- amorphous InGaZnO4 (cooled at 3 K/ps), In atom (with a share of the trapped electrons; neighbours O at 2.06, 2.12, 2.46 and 2.51 Å; nearest metal In at 2.96 Å; 1.78 Å from the defect) at an O vacancy (charge 0; the missing O was bonded to 2 In and 1 Zn; nearest metals In at 1.8 Å, In at 1.9 Å, Zn at 2.0 Å, Ga at 3.0 Å and Zn at 3.4 Å): r²SCAN (remark: a learned potential made the glass) increase in s-electron count within the atomic sphere relative to the same atom without the defect 0.10
- amorphous In-Ga-Zn-O (In:Ga:Zn = 3:1:2), Ga atom (with a share of the trapped electrons; neighbours O at 1.88, 1.94 and 2.00 Å; nearest metal Zn at 2.42 Å; 4.23 Å from the defect) at interstitial H (charge -1; as a hydroxyl; nearest metals Zn at 2.4 Å, Zn at 2.4 Å, Zn at 2.5 Å, In at 2.8 Å and In at 2.9 Å): r²SCAN (remark: a learned potential made the glass; metals trap two of the electrons, and in HSE06 such forms are almost never as stable as charge +1) increase in s-electron count within the atomic sphere relative to the same atom without the defect 0.16
- amorphous In-Ga-Zn-O (In:Ga:Zn = 5:1:6), Ga atom (with a share of the trapped electrons; neighbours O at 1.86, 1.89 and 1.90 Å; nearest metal In at 2.59 Å; 1.49 Å from the defect) at an O vacancy (charge 0; the missing O was bonded to 2 In and 1 Ga; nearest metals Ga at 1.5 Å, In at 1.8 Å, Zn at 3.2 Å, In at 3.3 Å and Zn at 3.4 Å): r²SCAN (remark: a learned potential made the glass; includes a lasting rearrangement of the glass) increase in s-electron count within the atomic sphere relative to the same atom without the defect 0.06
- amorphous In-Ga-Zn-O (In:Ga:Zn = 3:2:1), In atom (with a share of the trapped electrons; neighbours O at 2.13, 2.23, 2.26 and 2.34 Å; nearest metal In at 2.85 Å; 2.78 Å from the defect) at interstitial H (charge -1; as a hydroxyl; nearest metals Zn at 2.6 Å, Ga at 2.6 Å, In at 2.8 Å, Ga at 2.9 Å and Zn at 3.3 Å): r²SCAN (remark: a learned potential made the glass; metals trap two of the electrons, and in HSE06 such forms are almost never as stable as charge +1; includes a lasting rearrangement of the glass) increase in s-electron count within the atomic sphere relative to the same atom without the defect 0.11
- amorphous In-Ga-O with In:Ga = 1:1, Ga atom (with a share of the trapped electrons; neighbours O at 1.86, 1.90, 2.01 and 2.18 Å; nearest metal In at 2.65 Å; 1.58 Å from the defect) at an O vacancy (charge 0; the missing O was bonded to 1 In and 3 Ga; nearest metals In at 1.5 Å, Ga at 1.6 Å, Ga at 2.7 Å, Ga at 2.7 Å and Ga at 3.1 Å): r²SCAN (remark: a learned potential made the glass; includes a lasting rearrangement of the glass) increase in s-electron count within the atomic sphere relative to the same atom without the defect 0.08
- amorphous In-Ga-Zn oxide (In:Ga:Zn = 1:1:2), Zn atom (with a share of the trapped electrons; neighbours O at 1.94, 2.02 and 2.17 Å; nearest metal In at 2.63 Å; 2.33 Å from the defect) at interstitial H (charge -1; as a hydroxyl; nearest metals Zn at 2.3 Å, Zn at 2.4 Å, In at 2.5 Å, Zn at 2.8 Å and Zn at 3.1 Å): r²SCAN (remark: a learned potential made the glass; metals trap two of the electrons, and in HSE06 such forms are almost never as stable as charge +1) increase in s-electron count within the atomic sphere relative to the same atom without the defect 0.06
- amorphous In-Ga-Zn-O (In:Ga:Zn = 1:2:1), In atom (with a share of the trapped electrons; neighbours O at 2.14, 2.19, 2.41 and 2.44 Å; nearest metal Ga at 2.98 Å; 1.62 Å from the defect) at an O vacancy (charge 0; the missing O was bonded to 1 In and 2 Ga; nearest metals In at 1.6 Å, Ga at 1.7 Å, Ga at 2.9 Å, In at 3.1 Å and Zn at 3.4 Å): r²SCAN (remark: a learned potential made the glass; includes a lasting rearrangement of the glass) increase in s-electron count within the atomic sphere relative to the same atom without the defect 0.16
- amorphous Ga-Zn-O with Ga:Zn = 1:1, Ga atom (with a share of the trapped electrons; neighbours O at 1.87, 1.90 and 1.94 Å; nearest metal Ga at 2.38 Å; 2.24 Å from the defect) at interstitial H (charge -1; as a hydroxyl; nearest metals Ga at 2.2 Å, Ga at 2.4 Å, Zn at 2.4 Å, Zn at 2.6 Å and Zn at 2.7 Å): r²SCAN (remark: a learned potential made the glass; metals trap two of the electrons, and in HSE06 such forms are almost never as stable as charge +1; includes a lasting rearrangement of the glass) increase in s-electron count within the atomic sphere relative to the same atom without the defect 0.09
- amorphous In-Ga-O with In:Ga = 1:2, Ga atom (with a share of the trapped electrons; neighbours O at 1.89, 1.92 and 1.94 Å; nearest metal Ga at 2.72 Å; 1.59 Å from the defect) at an O vacancy (charge 0; the missing O was bonded to 1 In and 2 Ga; nearest metals Ga at 1.6 Å, Ga at 1.7 Å, In at 2.2 Å, In at 3.3 Å and Ga at 3.5 Å): r²SCAN (remark: a learned potential made the glass) increase in s-electron count within the atomic sphere relative to the same atom without the defect 0.11
- amorphous In-Ga-Zn-O (In:Ga:Zn = 5:1:3), In atom (with a share of the trapped electrons; neighbours O at 2.14, 2.18 and 2.20 Å; nearest metal In at 2.84 Å; 4.04 Å from the defect) at interstitial H (charge -1; as a hydroxyl; nearest metals Zn at 2.5 Å, Zn at 2.6 Å, Zn at 2.6 Å, In at 2.9 Å and In at 2.9 Å): r²SCAN (remark: a learned potential made the glass; metals trap two of the electrons, and in HSE06 such forms are almost never as stable as charge +1; includes a lasting rearrangement of the glass) increase in s-electron count within the atomic sphere relative to the same atom without the defect 0.20
- amorphous In-Ga-Zn oxide (In:Ga:Zn = 3:1:1), Ga atom (with a share of the trapped electrons; neighbours O at 1.86, 1.93 and 1.95 Å; nearest metal In at 2.69 Å; 2.95 Å from the defect) at interstitial H (charge -1; as a hydroxyl; nearest metals In at 2.4 Å, In at 2.5 Å, In at 2.9 Å, Ga at 2.9 Å and Ga at 3.3 Å): r²SCAN (remark: a learned potential made the glass; metals trap two of the electrons, and in HSE06 such forms are almost never as stable as charge +1) increase in s-electron count within the atomic sphere relative to the same atom without the defect 0.05
- amorphous Ga-Zn oxide (Ga:Zn = 2:1), Ga atom (with a share of the trapped electrons; neighbours O at 1.94, 1.97, 1.97 and 2.09 Å; nearest metal Ga at 2.41 Å; 2.52 Å from the defect) at interstitial H (charge -1; as a hydroxyl; nearest metals Ga at 2.5 Å, Ga at 2.5 Å, Zn at 2.9 Å, Ga at 3.0 Å and Ga at 3.2 Å): r²SCAN (remark: a learned potential made the glass; metals trap two of the electrons, and in HSE06 such forms are almost never as stable as charge +1; includes a lasting rearrangement of the glass) increase in s-electron count within the atomic sphere relative to the same atom without the defect 0.09
- amorphous In-Ga-Zn oxide (In:Ga:Zn = 1:1:4), In atom (with a share of the trapped electrons; neighbours O at 2.06, 2.06, 2.12 and 2.23 Å; nearest metal Zn at 2.82 Å; 1.92 Å from the defect) at an O vacancy (charge 0; the missing O was bonded to 1 In and 3 Zn; nearest metals Zn at 1.5 Å, Zn at 1.7 Å, In at 1.9 Å, Zn at 2.5 Å and Zn at 3.6 Å): r²SCAN (remark: a learned potential made the glass) increase in s-electron count within the atomic sphere relative to the same atom without the defect 0.04
- amorphous Ga2O3, Ga atom (with a share of the trapped electrons; neighbours O at 1.90, 1.90 and 1.93 Å; nearest metal Ga at 2.60 Å; 1.36 Å from the defect) at an O vacancy (charge 0; the missing O was bonded to 3 Ga; nearest metals Ga at 1.4 Å, Ga at 1.6 Å, Ga at 2.1 Å, Ga at 3.0 Å and Ga at 3.4 Å): r²SCAN (remark: a learned potential made the glass) increase in s-electron count within the atomic sphere relative to the same atom without the defect 0.10
- amorphous Ga-Zn-O with Ga:Zn = 5:1, Ga atom (with a share of the trapped electrons; neighbours O at 1.89, 1.91 and 1.95 Å; nearest metal Ga at 2.48 Å; 3.94 Å from the defect) at interstitial H (charge -1; as a hydroxyl; nearest metals Ga at 2.3 Å, Zn at 2.4 Å, Ga at 2.5 Å, Ga at 2.6 Å and Ga at 2.7 Å): r²SCAN (remark: a learned potential made the glass; metals trap two of the electrons, and in HSE06 such forms are almost never as stable as charge +1; includes a lasting rearrangement of the glass) increase in s-electron count within the atomic sphere relative to the same atom without the defect 0.12
- amorphous In-Ga-Zn-O (In:Ga:Zn = 2:3:1), In atom (with a share of the trapped electrons; neighbours O at 2.07, 2.14, 2.16 and 2.21 Å; nearest metal Ga at 2.68 Å; 2.1 Å from the defect) at an O vacancy holding one H (charge -1; as H on metal; the missing O was bonded to 1 In and 2 Ga; nearest metals Ga at 1.8 Å, Ga at 1.8 Å, In at 2.1 Å, Ga at 3.6 Å and Ga at 3.6 Å): r²SCAN (remark: a learned potential made the glass; it may ionize in a larger cell; metals trap two of the electrons, and in HSE06 such forms are almost never as stable as charge +1) increase in s-electron count within the atomic sphere relative to the same atom without the defect 0.09
- amorphous In2O3, In atom (with a share of the trapped electrons; neighbours O at 2.07, 2.12, 2.20, 2.39 and 2.51 Å; nearest metal In at 2.87 Å; 1.84 Å from the defect) at an O vacancy (charge 0; the missing O was bonded to 4 In; nearest metals In at 1.6 Å, In at 1.8 Å, In at 2.2 Å, In at 2.5 Å and In at 3.6 Å): r²SCAN (remark: a learned potential made the glass) increase in s-electron count within the atomic sphere relative to the same atom without the defect 0.07
- amorphous Ga-Zn-O with Ga:Zn = 1:5, Zn atom (with a share of the trapped electrons; neighbours O at 1.97, 1.97 and 2.17 Å; nearest metal Zn at 2.53 Å; 2.25 Å from the defect) at an O vacancy (charge 0; the missing O was bonded to 4 Zn; nearest metals Zn at 1.5 Å, Zn at 1.6 Å, Zn at 2.3 Å, Zn at 2.4 Å and Zn at 3.6 Å): r²SCAN (remark: a learned potential made the glass) increase in s-electron count within the atomic sphere relative to the same atom without the defect 0.06
- amorphous In-Ga-Zn-O (In:Ga:Zn = 1:3:6), Zn atom (with a share of the trapped electrons; neighbours O at 1.98, 2.04 and 2.08 Å; nearest metal Zn at 2.71 Å; 1.64 Å from the defect) at an O vacancy (charge 0; the missing O was bonded to 1 In and 2 Zn; nearest metals Zn at 1.6 Å, Zn at 1.7 Å, In at 1.9 Å, Zn at 3.0 Å and Zn at 3.0 Å): r²SCAN (remark: a learned potential made the glass) increase in s-electron count within the atomic sphere relative to the same atom without the defect 0.05
- amorphous In-Ga-Zn-O (In:Ga:Zn = 4:1:1), In atom (with a share of the trapped electrons; neighbours O at 2.09, 2.18, 2.23 and 2.49 Å; nearest metal Zn at 3.06 Å; 1.69 Å from the defect) at an O vacancy (charge 0; the missing O was bonded to 3 In and 1 Zn; nearest metals In at 1.7 Å, In at 2.1 Å, Zn at 2.3 Å, In at 2.4 Å and Zn at 3.3 Å): r²SCAN (remark: a learned potential made the glass; it may ionize in a larger cell) increase in s-electron count within the atomic sphere relative to the same atom without the defect 0.14
- amorphous In-Zn-O with In:Zn = 1:1, Zn atom (with a share of the trapped electrons; neighbours O at 1.93, 1.95 and 2.02 Å; nearest metal In at 2.64 Å; 2.88 Å from the defect) at interstitial H (charge -1; as a hydroxyl; nearest metals Zn at 2.4 Å, Zn at 2.6 Å, Zn at 2.7 Å, Zn at 2.7 Å and Zn at 2.9 Å): r²SCAN (remark: a learned potential made the glass; it may ionize in a larger cell; metals trap two of the electrons, and in HSE06 such forms are almost never as stable as charge +1; includes a lasting rearrangement of the glass) increase in s-electron count within the atomic sphere relative to the same atom without the defect 0.05
- amorphous In-Ga-O with In:Ga = 1:5, Ga atom (with a share of the trapped electrons; neighbours O at 1.81, 1.88 and 1.89 Å; nearest metal In at 2.58 Å; 2.74 Å from the defect) at interstitial H (charge -1; as a hydroxyl; nearest metals Ga at 2.6 Å, Ga at 2.6 Å, Ga at 2.7 Å, Ga at 2.8 Å and Ga at 2.8 Å): r²SCAN (remark: a learned potential made the glass; metals trap two of the electrons, and in HSE06 such forms are almost never as stable as charge +1; includes a lasting rearrangement of the glass) increase in s-electron count within the atomic sphere relative to the same atom without the defect 0.07
- amorphous In-Ga-Zn oxide (In:Ga:Zn = 2:1:2), In atom (with a share of the trapped electrons; neighbours O at 2.11, 2.12, 2.14 and 2.31 Å; nearest metal Ga at 2.75 Å; 1.92 Å from the defect) at an O vacancy (charge 0; the missing O was bonded to 3 In and 1 Ga; nearest metals Ga at 1.6 Å, In at 1.9 Å, In at 2.4 Å, In at 2.4 Å and Ga at 3.5 Å): r²SCAN (remark: a learned potential made the glass) increase in s-electron count within the atomic sphere relative to the same atom without the defect 0.05
- amorphous In-Ga-Zn-O (In:Ga:Zn = 2:1:1), In atom (with a share of the trapped electrons; neighbours O at 2.07, 2.10 and 2.11 Å; nearest metal In at 2.86 Å; 4.0 Å from the defect) at an O vacancy holding one H (charge -1; as H on metal; the missing O was bonded to 1 In and 2 Ga; nearest metals Ga at 1.9 Å, In at 2.0 Å, Ga at 2.7 Å, Zn at 3.1 Å and Zn at 3.3 Å): r²SCAN (remark: a learned potential made the glass; it may ionize in a larger cell; metals trap two of the electrons, and in HSE06 such forms are almost never as stable as charge +1) increase in s-electron count within the atomic sphere relative to the same atom without the defect 0.13
- amorphous In-Zn-O with In:Zn = 1:2, Zn atom (with a share of the trapped electrons; neighbours O at 1.93, 1.98 and 2.01 Å; nearest metal In at 2.77 Å; 2.1 Å from the defect) at an O vacancy (charge 0; the missing O was bonded to 3 In and 1 Zn; nearest metals In at 1.2 Å, Zn at 2.1 Å, In at 2.3 Å, In at 3.1 Å and In at 3.2 Å): r²SCAN (remark: a learned potential made the glass; the structure isn't a minimum in HSE06) increase in s-electron count within the atomic sphere relative to the same atom without the defect 0.04
- amorphous In-Ga-Zn-O (In:Ga:Zn = 2:2:1), In atom (with a share of the trapped electrons; neighbours O at 2.15, 2.17, 2.20 and 2.34 Å; nearest metal In at 2.85 Å; 2.62 Å from the defect) at interstitial H (charge -1; as a hydroxyl; nearest metals Ga at 2.4 Å, In at 2.6 Å, In at 2.6 Å, In at 2.6 Å and In at 2.9 Å): r²SCAN (remark: a learned potential made the glass; it may ionize in a larger cell; metals trap two of the electrons, and in HSE06 such forms are almost never as stable as charge +1) increase in s-electron count within the atomic sphere relative to the same atom without the defect 0.12